Formula; Space group; Method; Remark; Enthalpy of mixing ΔH_mix from the P2/m end members ZrTiSe2S2 and ZrTiTe2Se2 [meV atom⁻¹]
Zr2Ti2TeSe4S3; Pm, monoclinic; OFR2; doubtful: it includes the strain energy of another functional's geometry; 2.039